DFT results

formula	space group	case	theory	remark	result
monoclinic RuCo3NiSi10	#8	-	LDA	-	near-Fermi-level density of states (DOS, window half-width ≈ 0.4 eV) 0.355 states/eV per atom
AgCo2CuAl2	P-4m2	on the lattice of IrCo2CuAl2	PBEsol	-	near-Fermi-level density of states (DOS, window half-width ≈ 0.4 eV) 0.978 states/eV per atom; degree of spin polarisation around E_F -58.71 %; maximum spin magnetic moment on a single atom 1.591 μB
trigonal HfZr2N3	#164	biaxially strained by +2% in the (0001) plane, cell otherwise fixed	vdW-DF	-	near-Fermi-level density of states (DOS, window half-width ≈ 0.4 eV) 0.342 states/eV per atom
orthorhombic TiTaNbRu3	#25	(001) biaxial strain, ε = -1.5%	PBEsol	-	near-Fermi-level density of states (DOS, window half-width ≈ 0.4 eV) 0.731 states/eV per atom; half-trace of the in-plane stress tensor (compression negative) -5.158 GPa
monoclinic TaNbVN3	#6	biaxially strained by +2.4% in the (100) plane, cell otherwise fixed	r2SCAN	-	near-Fermi-level density of states (DOS, window half-width ≈ 0.4 eV) 0.111 states/eV per atom; total energy per atom referenced to zero strain 29.44 meV/atom; half-trace of the in-plane stress tensor (compression negative) 18.73 GPa
orthorhombic RbVMnO6	#74	(100) biaxial strain, ε = +2.25%	LDA	-	near-Fermi-level density of states (DOS, window half-width ≈ 0.4 eV) 0.439 states/eV per atom; degree of spin polarisation around E_F 70.88 %; maximum spin magnetic moment on a single atom 0.797 μB; total energy per atom referenced to zero strain 10.88 meV/atom; half-trace of the in-plane stress tensor (compression negative) 6.137 GPa
orthorhombic B2NAs	#44	in the unit cell of B2NP	LDA	-	near-Fermi-level density of states (DOS, window half-width ≈ 0.4 eV) 0.050 states/eV per atom
HfTi3N4	C2/m	+1.2% biaxial strain in the (100) plane	PBEsol	-	near-Fermi-level density of states (DOS, window half-width ≈ 0.4 eV) 0.398 states/eV per atom; total energy per atom referenced to zero strain 4.634 meV/atom; half-trace of the in-plane stress tensor (compression negative) 6.348 GPa
monoclinic LiMgGa2	#10	-	SCAN	-	near-Fermi-level density of states (DOS, window half-width ≈ 0.4 eV) 0.297 states/eV per atom
monoclinic NbW3Se6Te2	#6	[010] axis strained by +1.6%, remaining dimensions unchanged	PBE+D3(BJ)	doubtful	near-Fermi-level density of states (DOS, window half-width ≈ 0.4 eV) 0.274 states/eV per atom
Ir5Co3Al8	Amm2	+2% biaxial strain in the (100) plane, other dimensions held	LDA	-	near-Fermi-level density of states (DOS, window half-width ≈ 0.4 eV) 0.325 states/eV per atom; total energy per atom referenced to zero strain 15.75 meV/atom; half-trace of the in-plane stress tensor (compression negative) 9.768 GPa
hexagonal Co5Ni2SiGe3	#187	-	PBEsol	-	near-Fermi-level density of states (DOS, window half-width ≈ 0.4 eV) 0.882 states/eV per atom; degree of spin polarisation around E_F -25.43 %; maximum spin magnetic moment on a single atom 0.863 μB
Hf5N5O2	C2/m	-1% uniaxial strain along [010]	SCAN	-	near-Fermi-level density of states (DOS, window half-width ≈ 0.4 eV) 0.096 states/eV per atom
W3GeO8	Pmmm	-	PBEsol	-	near-Fermi-level density of states (DOS, window half-width ≈ 0.4 eV) 0.399 states/eV per atom
YbMg2	P63/mmc	-	r2SCAN	-	near-Fermi-level density of states (DOS, window half-width ≈ 0.4 eV) 0.612 states/eV per atom
Ru4Pt2NiAl7	P4mm	+2.4% uniaxial strain along [110]	r2SCAN	-	near-Fermi-level density of states (DOS, window half-width ≈ 0.4 eV) 0.423 states/eV per atom; total energy per atom referenced to zero strain 7.049 meV/atom; longitudinal stress in uniaxial tension (+) or compression (−) 6.999 GPa